Computed values

| compound | system | theory | remark | min. Al-N bond distance [Å] | longest Al–N bond [Å] |
|---|---|---|---|---|---|
| AlN(0001) slab with three F adatoms per four first-layer Al atoms | surface Al atom (bonded to 3 N; 2.0 Å below the adsorbate-free surface's top heavy atom) beside intact adsorbed acetylacetone (enol), coverage 1.00 per nm² | r²SCAN+rVV10 | the slab has an unscreened polarization field; a bond of the surface opens | 1.82 | 1.83 |